According to DFT (r2SCAN), Ba2SrPbS4 [P2/m, #10] has a formation energy of -2.01 eV atom⁻¹.
According to PBE0, Lu2Al2GaN5 [R-3m, #166] has a V/N of 10.5 Å³/atom.
At the DFT (r2SCAN) level, CsTaO3 [Cmmm] shows a calculated Eg^dir of 2.724 eV.
According to DFT (r2SCAN), Ti2C [Cmcm, #63] has a ρ_calc of 4.540 g/cm^3, a mean nearest-neighbour distance of 2.085 Å, a lattice parameter a of 3.042 Å, a unit-cell parameter b of 11.98 Å, a unit-cell parameter c of 4.325 Å and a mean bond length between the C site and its 6 nearest neighbours of 2.119 Å.
At the PET-MAD-S 1.6 (machine-learned potential) level, ScPS2 [Cm, #8] shows a minimum optical phonon frequency ω_min at the Γ point (imaginary modes negative) of 93.20 cm-1.
At the SevenNet-l3i5 (machine-learned potential) level, CaMgAl2 [Fm-3m, #225] shows a bulk modulus K of 45 GPa.
At the PET-OMat-S (machine-learned potential) level, Rb2Mg3SiAs4 [C222] shows a VRH shear modulus G of 14.13 GPa, an aggregate Young's modulus Y (VRH) of 34.96 GPa, an isotropic Poisson ratio (VRH) of 0.237, a polycrystalline P-wave velocity of 3.471 km s⁻¹, a transverse elastic wave velocity in the polycrystal of 2.039 km s⁻¹ and an elastic-constant Debye temperature TD of 221.8 K.
According to DFT (r2SCAN), BeCd4S5 [I-4] (at 0.5 GPa) has a relative volume variation of -0.725 %.